Simulation summary

MgLaPt [P31m], neutral C interstitial (C_i), 27-atom cell by r2SCAN meta-GGA -> maximum host-atom displacement Δr_max 0.189 Å
Ti2IrRhNi2Al2 [P-4m2] by r2SCAN+rVV10 -> density of states N(E) averaged over approximately EF ± 0.4 eV 0.753 states/eV per atom
Al2MnWO8 [Cmmm], Mg substitutional on Al (Mg_Al), 1 in 4 by r2SCAN+rVV10 -> energy of substitution 2.97 eV
Sr2Pd2Ag [P4/mbm], (100) surface plane, 18.5 Å film by r2SCAN meta-GGA -> vacuum work function 2.39 eV
Rb2NaMnH6 [P-3m1] by HISS (remark: doubtful: differences from other cells or methods may come from unequal k-meshes, smearings or other settings) -> largest local spin magnetic moment μ_spin 1.757 μB
Y3PdAl3Si2, film, in (10-10) orientation,, about 12 Å thick (on the ordered crystal's own axes), with Gd for the outermost Y by GGA-PBEsol -> ⟨dNN⟩ 2.710 Å, z_max − z_min of the atomic positions 10.87 Å, substituent–host nearest-neighbor distance in the film 2.875 Å
Sc3CoAl5 [Amm2], neutral Sc-on-Al antisite (6-fold site), 36-atom cell by HSE06 hybrid DFT -> density of states N(E) averaged over approximately EF ± 0.4 eV 0.364 states/eV per atom
Sr2Cu [C2/m], (010) surface plane, 4.3 Å film by HSE06 hybrid DFT -> vacuum work function 2.55 eV
MnNi3 [I4/mmm], (100) surface, 7.0 Å film by GGA-PBEsol -> density of states N(E) averaged over approximately EF ± 0.2 eV 1.385 states/eV per atom, spin polarisation near the Fermi level -15.30 %, largest local spin magnetic moment μ_spin 3.729 μB
Li2HgHF6 [C2/m], (100) surface plane, 8.4 Å film by GGA-PBEsol -> vacuum work function 7.71 eV
V2CuGa [P21/m], (010) surface plane, 6.2 Å film by HISS -> theoretical bandgap energy 0.00 eV
GaAl3P2As2 [R3m], neutral Ga-site vacancy (V_Ga), 32-atom cell, from the pure elements by GGA-PBEsol (remark: doubtful) -> formation enthalpy 4.33 eV
TaFe2Al [P4/mmm], neutral Fe-site vacancy (V_Fe), 32-atom cell by r2SCAN meta-GGA -> average displacement of first-nearest-neighbor atoms away from the defect site -0.021 Å, maximum host-atom displacement Δr_max 0.073 Å
Ta2Pt [I4/mcm] by vdW-DF-cx -> density of states N(E) averaged over approximately EF ± 0.4 eV 0.752 states/eV per atom
YO2 [C2/m] by HSE06 hybrid DFT -> cell length a 6.765 Å, lattice parameter b 3.703 Å, lattice constant c 6.173 Å, crystallographic density Dx 5.223 g/cm^3, ⟨dNN⟩ 1.977 Å, conventional-cell β 96.21 deg
Sc3NiZn2 [P4/mmm], (110) surface plane, 9.1 Å film by HISS -> vacuum work function 3.75 eV
Ca4Fe4P4C3N [I4mm] by r2SCAN meta-GGA -> magnetization M 0.33 Bohr magnetons per atom
Ba3AuAg3, film, in (100) orientation,, about 11 Å thick (on the ordered crystal's own axes) by GGA-PBEsol -> cell length a 4.657 Å, lattice parameter b 16.91 Å, ⟨dNN⟩ 3.013 Å, z_max − z_min of the atomic positions 9.648 Å
HfZr2N3 [P21/m] by rev-vdW-DF2 (remark: doubtful: it includes the strain energy of another functional's geometry) -> formation energy per atom -1.97 eV per atom
Sr3Nb4O12 [Im-3], neutral Sr-site vacancy (V_Sr), 38-atom cell, from the pure elements by OFR2 (remark: doubtful: it includes the strain energy of another functional's geometry) -> formation enthalpy 3.82 eV
scheelite-type CaMoO4 [I41/a], N substituting for O, 6.25% N by r2SCAN meta-GGA -> net magnetic moment of the simulation cell (spin only) 1 μB, largest local spin magnetic moment μ_spin 0.533 μB
Zr2TiTe6, neutral antisite Ti on the Zr sublattice (Ti_Zr) in a sheet, 27-atom cell by BEEF-vdW (remark: doubtful) -> density of states N(E) averaged over approximately EF ± 0.4 eV 0.380 states/eV per atom
Pd6CuGa [P4/mmm], neutral C interstitial, 32-atom cell by HISS -> density of states N(E) averaged over approximately EF ± 0.4 eV 0.461 states/eV per atom
KZn4P3 [R-3m], (11-20) surface plane, 6.0 Å film by r2SCAN+rVV10 -> surface energy 0.74 J/m²
HfZrAsP [R3m] by GGA-PBEsol -> average volume per atom 18.6 A^3/atom
Sn7ZnO8 [Amm2], neutral Sn-site vacancy (V_Sn) (site 5 of 5), 32-atom cell, from the pure elements by rVV10 -> formation enthalpy 3.31 eV
InAl3P4 [Pm], Zn substitutional on Al (Zn_Al) (site 2 of 3), 1 in 12 by HSE06 hybrid DFT (remark: doubtful: it includes the strain energy of another functional's geometry) -> energy of substitution 1.98 eV
Mg4TeSeCl4 [C2/m] by DFT-LDA -> ΔE_mix vs. P-3m1 Mg2TeCl2 and P-3m1 Mg2SeCl2 14.04 meV atom⁻¹
AgCuIn2Se4 [I-42m] by HSEsol -> effective mass of electrons 0.06 mₑ
Sr3NiAu [C2/m], (010) surface plane, 8.2 Å film by r2SCAN meta-GGA -> theoretical bandgap energy 0.00 eV
Nb8Ru [I4/mmm] by r2SCAN meta-GGA -> theoretical bandgap energy 0.00 eV
Ga3Al2P4Sb [Imm2] by HISS -> theoretical direct gap Eg,dir 1.775 eV